the reaction Ni(iPr-amd)2* → Ni(iPr-amd)* + iPr-amd* on Al/Ni-terminated NiAl(110), iPr-amd: N,N'-diisopropylacetamidinate
functional: harmonic transition-state theory on optB88-vdW//rev-vdW-DF2
remark: the same calculation in rev-vdW-DF2 missed its lab check on barriers; the barrier may be far too high, as the path may not begin at the reactant's lowest pose; only an estimate, as no saddle converged
log10 of the forward rate constant in s⁻¹ (200 °C): 2.9
log10 of the forward rate constant in s⁻¹ (300 °C): 4.8
log10 of the forward rate constant in s⁻¹ (400 °C): 6.1
log10 of the backward rate constant in s⁻¹ (300 °C, per site at unit coverages): -8.3
log10 of the reaction probability per collision from the gas (300 °C): 0.0

[TaCl2(OH)3(H2O)] = [TaCl2(OH)4]⁻ + H⁺ in aqueous solution
functional: r2SCAN-D4/SMD//B3LYP-D4 with 12 explicit outer waters
remark: the same calculation in ωB97M-V/SMD missed its lab check; the method's mean absolute error on like measurements is 2.6 log units
pKa at 25 °C: 0.5